gallium mononitride, Cd incorporated on the Ga sublattice adjacent to Ca incorporated on the Ga sublattice, ground-state configuration in each charge state by HSE06 (remark: the spin is unsure; not checked against measurements) -> relaxation volume (charge 0) 19.8 Å³, slope of the formation energy with tensile biaxial strain in the (001) plane (charge 0) -454 meV/%, slope of the formation energy with tensile strain under uniaxial stress along [100] (charge 0) -154 meV/%
niobium subnitride (P-31m, #162), interstitial F, another low-energy site, F with 6 Nb and 2 N neighbors, 2.17 Å from the nearest ideal Nb lattice position by r²SCAN (remark: rough, from a coarse k-mesh) -> relaxation volume 5.9 Å³
magnesium monoxide, Ti incorporated on the Mg sublattice adjacent to F incorporated on the O sublattice, ground-state configuration in each charge state by HSE06 (remark: not checked against measurements) -> relaxation volume (charge 0) 8.2 Å³
anatase TiO2 (I41/amd), interstitial Br, in the lowest form on its migration path by PBEsol (remark: not checked against measurements) -> relaxation volume (charge +1, Fermi level at the valence band top) 13.3 Å³, relaxation volume (charge +1, Fermi level at the conduction band bottom) 12.1 Å³
zinc-blende AlAs (F-43m), Se on As's site, in its lowest form at each charge by r²SCAN (remark: not checked against measurements) -> relaxation volume (charge +1, Fermi level at the valence band top) 1.0 Å³, relaxation volume (charge +1, Fermi level at the conduction band bottom) -2.1 Å³, slope of the formation energy with tensile biaxial strain in the (001) plane (charge +1, Fermi level at the valence band top) -5 meV/%, slope of the formation energy with tensile strain under uniaxial stress along [110] (charge +1, Fermi level at the valence band top) -3 meV/%
monoclinic gallia, Si incorporated on the Ga sublattice adjacent to Be incorporated on the Ga sublattice, ground-state configuration in each charge state by DD-r2SCAN (remark: not checked against measurements) -> relaxation volume (charge 0) -12.0 Å³, slope of the formation energy with tensile biaxial strain in the (001) plane (charge 0) 177 meV/%, slope of the formation energy with tensile strain under uniaxial stress along [100] (charge 0) 15 meV/%
alpha-quartz SiO2 (P3221), Ga on Si's site next to Ga on Si's site, in its lowest form at each charge by DD-r2SCAN (remark: not checked against measurements) -> relaxation volume (charge -1, Fermi level at the valence band top) 19.4 Å³, relaxation volume (charge -1, Fermi level at the conduction band bottom) -1.3 Å³
zinc-blende InP (F-43m), Mg on In's site next to a vacancy of P, in its lowest form at each charge by r²SCAN -> relaxation volume (charge +2, Fermi level at the valence band top) 21.7 Å³, relaxation volume (charge +2, Fermi level at the conduction band bottom) 49.1 Å³, slope of the formation energy with tensile biaxial strain in the (001) plane (charge +2, Fermi level at the valence band top) -84 meV/%, slope of the formation energy with tensile strain under uniaxial stress along [110] (charge +2, Fermi level at the valence band top, minimum over orientations) -49 meV/%, slope of the formation energy with tensile strain under uniaxial stress along [110] (charge +2, Fermi level at the valence band top, maximum over orientations) -34 meV/%
hafnon (hafnium(IV) silicate), interstitial In, most stable configuration on the diffusion path by PBEsol (remark: a rival form or path lies close; not checked against measurements) -> relaxation volume (charge +1, Fermi level at the valence band top) 17.8 Å³, relaxation volume (charge +1, Fermi level at the conduction band bottom) 21.4 Å³
carbon (Fd-3m, #227), Be at a substitutional site adjacent to Al at a substitutional site, ground-state configuration in each charge state by DD-r2SCAN -> relaxation volume (charge 0) 9.5 Å³, slope of the formation energy with tensile biaxial strain in the (001) plane (charge 0, minimum over orientations) -545 meV/%, slope of the formation energy with tensile biaxial strain in the (001) plane (charge 0, maximum over orientations) -470 meV/%, slope of the formation energy with tensile strain under uniaxial stress along [110] (charge 0, minimum over orientations) -390 meV/%, slope of the formation energy with tensile strain under uniaxial stress along [110] (charge 0, maximum over orientations) -149 meV/%
monoclinic zirconium oxide, interstitial H adjacent to Nb incorporated on the Zr sublattice, ground-state configuration in each charge state by HSE06 (remark: not checked against measurements) -> relaxation volume (charge -1, Fermi level at the valence band top) -0.2 Å³, relaxation volume (charge -1, Fermi level at the conduction band bottom) 0.3 Å³
ordered Hf0.5Zr0.5O2 (Pc, #7), Y incorporated on the Zr sublattice adjacent to Ta incorporated on the Hf sublattice, chemically ordered alloy, most stable configuration at every charge state by HSE06 (remark: not checked against measurements) -> relaxation volume (charge -1, Fermi level at the valence band top) 5.1 Å³, relaxation volume (charge -1, Fermi level at the conduction band bottom) 3.3 Å³